Calculations on the Ga vacancy (V_Ga) in ordered Ga0.25Al0.75N (space group #6) with DFT-HSE06 yield an ε(2-/3-) − Ev of 3.03 eV and an Ec − ε(2-/3-) of 1.90 eV.
With DD-RSH-CAM, we obtain for P vacancy in KZn4P3 (space group R-3m) (site 6c at 0 0 0.27) (remark: further charges may be stable) an ε(1+/0) − Ev of 1.41 eV and an Ec − ε(1+/0) of 0.00 eV.
With DFT-HSE06, we obtain for a chemically disordered alloy of Ge0.625Zn0.375Se (space group #62) (remark: The cell didn't keep the structure that is given, since its atoms moved up to 1.7 Å from their sites and it was strained by 10%, so its values are those of a distorted form; The semilocal gap was 0.05 eV narrower at other k-points than at the end members' valleys, so the gap is too wide by about that) a calculated energy gap including spin-orbit interaction of 1.54 eV.
Calculations on a La substitutional on Ba (La_Ba) in γ-Ba4Ta2O9 (space group #176) (Wyckoff site 2b, x = 0, y = 0, z = 0) with r²SCAN with HSE06 band edges (remark: further charges may be stable) yield a zero-phonon line for hole capture in charge state 0 of 4.79 eV, a reorganisation energy λ for hole capture by a centre of charge 0 of 1.10 eV, an average phonon energy for hole capture in charge state 0 of 64 meV, a Huang–Rhys factor S (lower bound, hole capture, q = 0) of 17.1, a classical barrier for nonradiative hole capture in charge state 0 of 3.10 eV and a vertical emission energy for radiative hole capture by the 0 state of 3.69 eV.
With r²SCAN+rVV10, we obtain for Ca2SnBr6 (space group #162) an ionization potential (IP) of the isolated layer of 6.76 eV, an E_vac − E_CBM (monolayer) of 3.00 eV, a geometric thickness of one layer (without vdW radii) of 3.17 Å, a relaxation strain of the exfoliated layer of 0.0 %, a d_interlayer (bulk) of 6.25 Å and a shortest interatomic distance between layers of 3.86 Å.
With PBE0, we obtain for La on Hf's site next to Si on Hf's site in HfZrO4 (space group Pc) (an ordered alloy) (remark: the host may rearrange around La_Hf–Si_Hf(+1)) a pair binding energy (isolated defects minus complex) for (La_Hf-Si_Hf) (q = +1) from La_Hf (q = 0) + Si_Hf (q = +1) of 0.58 eV.
Calculations on Se migration by the vacancy mechanism in Si (diamond-cubic, on Si's site, paired with a vacancy of Si, charge 0, unpaired electrons: 2) with RPA+ on r²SCAN's orbitals (remark: If the spin changes on the way, to 0 unpaired electrons, the barrier in r2SCAN could be as low as 2.00 eV; If the spin changes on the way, to 0 unpaired electrons, the barrier in HSE06 could be as low as 2.01 eV; The program warned of lost_moment; this method missed its lab check) yield a migration barrier in all three dimensions of 2.06 eV.
With DFT-r2SCAN, we obtain for the (100) surface of orthorhombic KCdF3 (space group Pnma) (ending in 2 F over K) a vertical relaxation of surface fluorine (negative towards the centre of the slab) of -0.32 Å.
With r²SCAN+rVV10 with HSE06 band edges, we obtain for Pd vacancy in PdSeO3 (space group C2/m) a no. of unpaired electrons for defect charge 0 of 0.00, a no. of unpaired electrons for defect charge -1 of 1 and a no. of unpaired electrons for defect charge -2 of 0.00.
With DFT-r2SCAN, we obtain for the (110) CeCr2Al20 surface (space group #227) (CrAl-terminated, with 2 Al beneath) a work function φ of 4.2 eV.
Calculations on the (110) surface of Y7ScO12 (space group C2/c) (ending in YO2 over Sc2O2, from the bulk band edges) with DFT-r2SCAN yield an E_vac − E_VBM of 5.7 eV.
Calculations on the O vacancy (V_O) in Ba2SrTeO6 (space group #148) with r²SCAN with HSE06 band edges (remark: further charges may be stable) yield an ε(2+/0) − Ev of 2.54 eV and an Ec − ε(2+/0) of 2.74 eV.